Calculated properties

a mean-field microkinetic model on r2SCAN+rVV10//rev-vdW-DF2 (worse than guessing on published processes) gives the Cu(P(CH3)3)(acac) + CH3CH(CH3)OH thermal ALD process for Cu on Cu(111) (doses: 10 Pa for 2 s then 100 Pa for 10 s, with 5 s purges, acac: acetylacetonate) (remark: this model missed its lab check; the model has no sink for the precursor's carbon, so any that stays limits growth; unlimited, CVD-like growth from an endless supply of gas) a net growth per cycle of copper at a deposition temperature of 100 °C of 23000 atoms/nm².